{"compound": "InGaZnO4 (amorphous, low density, 5.24 g/cm³)", "system": "In atom (bonded to 5 O at 2.06 to 2.23 Å), defect-free, quenched sample 1", "method": "HSE06 on r2SCAN geometries", "remark": "such values missed their lab check, which had only other elements; a learned potential made the glass", "quadrupole coupling C_Q of ¹¹⁵In [MHz]": 211}